Computed values

Formula  Symmetry  Theory  Small-sphere absorption in water over the 400–700 nm range [μm²/μm³]  Small-sphere absorption in water over the 700–1350 nm range [μm²/μm³]
tetragonal GePd$_2$Pt  P4/mmm  r2SCAN meta-GGA  8.5  2.1
cubic AgYb  Pm-3m  r2SCAN meta-GGA  38  5.7